First-principles data

## TiTa2Cr [P4/mmm]
r²SCAN + SOC results
Cr orbital magnetic moment (spin quantization axis along c): -0.014 Bohr magnetons
mL(Cr) with spins along the a direction: -0.029 Bohr magnetons

## InMo4S8 [F-43m]
r²SCAN results
absolute difference between majority- and minority-spin VBM energies: 0.05 eV
conduction band edge splitting ΔEc between spin channels: 0.79 eV

## ordered Ga0.75Al0.25N [Cm], Ga self-interstitial
r²SCAN with HSE06 band edges results
ZPL position for hole capture by a center of charge +1: 2.37 eV
structural relaxation energy after a defect of charge +1 captures a hole: 0.71 eV
mean phonon energy Eph for capture of a hole by the +1 charge state: 71 meV
lower-bound Huang-Rhys factor for capture of a hole by the defect with charge +1: 9.9
classical activation barrier to radiationless hole capture at a centre of charge +1: 0.98 eV
free-to-bound emission peak (radiative hole capture, initial q = +1): 1.66 eV

## CrVMoO7 [P-1], at 300 K
r²SCAN+U results
lattice thermal conductivity along the a axis: 4.2 W m⁻¹ K⁻¹
b-direction phonon thermal conductivity kph: 2.6 W m⁻¹ K⁻¹
lattice thermal conductivity along the c axis: 2.9 W m⁻¹ K⁻¹

## Mg2MnO3 [Immm]
r²SCAN + SOC results
Mn orbital magnetic moment (spin quantization axis along c): 0.003 Bohr magnetons
local orbital moment on Mn with [0.05 1 0] as the spin quantisation axis: 0.002 Bohr magnetons

## Ba2Sr2As2O [I4/mmm], holes
r²SCAN + SOC results
remark: The undoped crystal's own electrons and holes change the coefficient by 10 μV/K or more up to 10¹⁸ per cm³ at 900 K, and the second set's often at heavier doping and lower temperature too. Those values hang on the gap, and on giving electrons and holes the same relaxation time. r2SCAN usually makes a gap too narrow. HSE06 gives these bands a gap of 1.07 eV
(PF/τ)_max (600 K, abs(S) ≥ 100 μV/K): 12 ×10¹⁰ W/(m K² s)

## CoKSe3Ti [P2_1/m]
r²SCAN results
Weiss temperature: -254 K

## rhombohedral lanthanum aluminium oxide, complex of La-site Sr and Al-site Si
PBE0 results
(0/1+) donor level above the valence band: 0.50 eV

## CsPbCl3(110) with a PtO2(100) overlayer
r²SCAN+rVV10 with HSE06 band edges results
remark: this method missed its lab check
conduction band offset Ec(PtO2) − Ec(CsPbCl3): -0.44 eV

## Ni2IrInB [P4/mmm], 193Ir Mössbauer spectrum
r²SCAN results
ΔEQ(Ir): -3.66 mm/s
EFG Vzz (Ir): -23.7 ×10²¹ V/m²
(Vxx − Vyy)/Vzz at the Ir site: 0.00

## Al3CuHfIr2Zr2 [Amm2]
r²SCAN results
EFG Vzz (Hf): 21.0 ×10²¹ V/m²
(Vxx − Vyy)/Vzz at the Hf site: 0.18
unsigned quadrupole coupling constant (QCC) of Hf: 1713 MHz
highest Hf NQR frequency: 366 MHz

## Li4NbO12Ta3 [R3], Ta-on-Nb antisite, Δμ at the growth limit of lowest defect ΔHf
r²SCAN with HSE06 band edges results
E_form at the VBM (q = 0): -0.05 eV

## delafossite CuAlO2 [R-3m], on the r2SCAN structure
r²SCAN with independent particles and G0W0's gap, at long wavelengths results
refractive index: 2.15
n_max − n_min: 0.285

## Cu2GaY5 [I4/mcm]
r²SCAN results
(Vxx − Vyy)/Vzz at the Cu site: 0.31
EFG Vzz (Ga): -1.76 ×10²¹ V/m²
(Vxx − Vyy)/Vzz at the Ga site: 0.00

## GeIrSe [P2_1/c]
r²SCAN results
unsigned quadrupole coupling constant (QCC) of Ir: 291 MHz
highest Ir NQR frequency: 147 MHz

## Ti3Mn4P4 [Immm]
r²SCAN + SOC results
MAE density: 0.10 MJ/m³
magnetic anisotropy energy (MAE): 0.023 meV per magnetic atom

## Al3C3Y [P6_3/mmc]
r²SCAN + SOC results
remark: The undoped crystal's own electrons and holes change the coefficient by 10 μV/K or more up to 10¹⁸ per cm³ at 300 K, up to 10¹⁹ at 600 K and up to 10²⁰ at 900 K, and the second set's often at heavier doping and lower temperature too. Those values, of which some even have their sign reversed, hang on the gap, and on giving electrons and holes the same relaxation time. r2SCAN usually makes a gap too narrow. HSE06 gives these bands a gap of 0.60 eV
undoped thermopower at 900 K with ∇T along c: 137 uV/K

## amorphous Ni-W-P (21 at.% W and 9 at.% P, balance Ni)
r²SCAN results
remark: a learned potential made the glass
modulus of elasticity: 145.746 GPa

## dicesium lithium chromicyanide [Fm-3m]
r²SCAN + SOC results
Cr orbital magnetic moment (spin quantization axis along c): -0.013 Bohr magnetons
mL(Cr) with spins along the a direction: -0.013 Bohr magnetons

## BaFeCm2S5 [I4cm]
r²SCAN results
net magnetisation: 10 μB per formula unit
saturation magnetization: 0.57 T

## indium trichloride [C2/m], hole carriers
HSE06 + SOC results
absolute Seebeck coefficient S(T = 900 K) at doping level N = 1e+18 cm⁻³: 879 uV/K
absolute Seebeck coefficient S(T = 900 K) at doping level N = 1e+19 cm⁻³: 681 uV/K
absolute Seebeck coefficient S(T = 900 K) at doping level N = 1e+20 cm⁻³: 482 uV/K
absolute Seebeck coefficient S(T = 900 K) at doping level N = 1e+21 cm⁻³: 285 uV/K

## Ce3PuRb4Te8 [R-3m]
r²SCAN+rVV10 results
avg. Bader vol. (Rb): 30.1 Å³
avg. Bader vol. (Ce): 23.1 Å³
avg. Bader vol. (Pu): 23.9 Å³
avg. Bader vol. (Te): 52.2 Å³

## SrSn4Te5 [Immm]
HSE06 + SOC results
undoped thermopower at 900 K with ∇T along c: 30 uV/K

## Cu3Au(111) on Sr-terminated SrVO3(001) (cubic perovskite type)
r²SCAN+rVV10 results
interfacial distance: 3.07 Å

## Au2Rb3Sb2Tl [Pm], 197Au Mössbauer spectrum
r²SCAN+rVV10 results
ΔEQ(Au): -5.02 mm/s
EFG Vzz (Au): -47.2 ×10²¹ V/m²
(Vxx − Vyy)/Vzz at the Au site: 0.12

## bismuthyl iodate [Pca2_1]
r²SCAN+rVV10 results
square root of the a-axis mean-square displacement of Bi at 298 K: 0.084 Å
√⟨u_b²⟩ of Bi at 298 K: 0.085 Å
rms thermal displacement of Bi atoms parallel to c at 298 K: 0.087 Å
square root of the a-axis mean-square displacement of I at 298 K: 0.082 Å
√⟨u_b²⟩ of I at 298 K: 0.073 Å
rms thermal displacement of I atoms parallel to c at 298 K: 0.080 Å

## CdCu2SSe3Sn [Cm]
r²SCAN results
one-dimensional rms displacement of Cu atoms at 0 K: 0.056 Å
one-dimensional rms displacement of Cd atoms at 0 K: 0.046 Å
one-dimensional rms displacement of Sn atoms at 0 K: 0.039 Å
one-dimensional rms displacement of Se atoms at 0 K: 0.044 Å
one-dimensional rms displacement of S atoms at 0 K: 0.052 Å

## AgClHg [Pmn2_1]
r²SCAN+rVV10 results
EFG Vzz (Ag): -1.46 ×10²¹ V/m²
EFG Vzz (Hg): -13.3 ×10²¹ V/m²
(Vxx − Vyy)/Vzz at the Hg site: 0.43
unsigned quadrupole coupling constant (QCC) of Hg: 124 MHz
highest Hg NQR frequency: 63.9 MHz

## scheelite lutetium orthoniobate, O self-interstitial
r²SCAN with HSE06 band edges results
ZPL position for hole capture by a center of charge -1: 2.70 eV

## rhombohedral dibismuth triselenide
HSE06, corrected for spin-orbit coupling results
calculated energy band gap: 0.57 eV
expt.: band gap 0.27 eV (tetradymite, 298 K)

## V6PdAl [Pm-3]
r²SCAN results
remark: The state that began with all its spins parallel has moments of quite other sizes, and lies 8.0 meV per spin above this order in r2SCAN, which is far less than in the model. So its spins don't follow the model, and none of these values can be relied on
Weiss temperature: -59 K

## SbTi6Zn [Pm-3]
r²SCAN results
EFG Vzz (Ti): 3.30 ×10²¹ V/m²
(Vxx − Vyy)/Vzz at the Ti site: 0.90
unsigned quadrupole coupling constant (QCC) of Ti: 19.7 MHz
highest Ti NQR frequency: 3.86 MHz
EFG Vzz (Zn): -0.29 ×10²¹ V/m²
(Vxx − Vyy)/Vzz at the Zn site: 0.20